DFT results

At the HSE06 level, P on Si's site next to a vacancy of Si in 4H-SiC in P63mc (4H polytype, charge 0, spin 3/2, on the hexagonal site of Si and the quasi-cubic site of Si, about Cs symmetry) (remark: such values missed their lab check; not corrected for spin contamination; values under 150 MHz may be the supercell's) shows a zero-field splitting D (spin-spin part only) of 555 MHz and a size of the zero-field splitting E (spin-spin part only) of 11 MHz.